We ran r2SCAN shifted to the HSE06 gap on monoclinic potassium bismuth plutonium oxide (K$_{3}$BiPu$_{2}$O$_{9}$) [Cm] and found that its refractive index at long wavelengths is 2.27, its electronic permittivity is 5.15, its refractive index at 589 nm is 2.64, its birefringence at long wavelengths is 0.194, its birefringence at 589 nm is 0.446 and its onset of direct absorption at 1 per μm is 2.19 eV. We ran r2SCAN meta-GGA on tetragonal strontium calcium copper fluoride (SrCaCu$_{2}$F$_{8}$) [I-4] and found that its bulk modulus is 75 GPa. We ran r2SCAN meta-GGA on monoclinic CaTeO$_{3}$ [P2$_{1}$] and found that its elastic constant (C46) is -2.1 GPa. We ran r2SCAN+rVV10 on monoclinic potassium tin iodide (K$_{2}$Sn$_{3}$I$_{8}$) [C2/m] and found that its mean Bader charge (K) is 0.84 e, its mean Bader charge (Sn) is 0.99 e and its mean Bader charge (I) is -0.58 e. When tetragonal rubidium copper gold fluoride (Rb$_{2}$CuAuF$_{6}$) [I4/mmm] is calculated with r2SCAN meta-GGA, the volume is 16.1 Å³ per atom. When orthorhombic yttrium bismuth phosphide (Y$_{6}$BiP$_{4}$) [Cmcm] is calculated with r2SCAN+rVV10, the formation energy is -1.62 eV per atom. When orthorhombic V-Ni-Pd compound VNiPd [Pmmm] is calculated with r2SCAN meta-GGA, the mean Bader charge (V) is 1.09 e, the mean Bader charge (Ni) is -0.37 e and the mean Bader charge (Pd) is -0.73 e. We ran r2SCAN+rVV10 on triclinic C$_{14}$H$_{28}$Al$_{4}$B$_{2}$Br$_{14}$N$_{4}$ [P-1] and found that its volume is 15.1 Å³ per atom. When Sc4PtSnO [Cmcm] is calculated with r2SCAN meta-GGA, the reflectance (450 nm) is 43 %, the reflectance (550 nm) is 47 %, the reflectance (633 nm) is 49 % and the reflectance (650 nm) is 48 %. We ran r2SCAN+U on tetragonal barium lanthanum iron oxide (Ba$_{2}$LaFe$_{2}$O$_{7}$) [I4/mmm] and found that its shear modulus is 64.6 GPa, its Young's modulus is 167 GPa, its Poisson ratio is 0.29, its density is 6.43 g/cm³, its hydrostatic bulk modulus is 131 GPa and its universal anisotropy index is 0.20. We ran r2SCAN meta-GGA on monoclinic yttrium tin germanide (Y$_{4}$Sn$_{2}$Ge) [C2/m] and found that its volume is 27.7 Å³ per atom. We ran r2SCAN+U on trigonal potassium zinc manganese fluoride (K$_{3}$ZnMn$_{2}$F$_{9}$) [P-3m1] and found that its field gradient Vzz (Zn) is 0.143 ×10²¹ V/m², its field gradient's asymmetry (Zn) is 0.00, its quadrupole coupling size (Zn) is 0.423 MHz, its highest NQR line (Zn) is 0.127 MHz, its field gradient Vzz (Mn) is -0.087 ×10²¹ V/m² and its field gradient's asymmetry (Mn) is 0.00.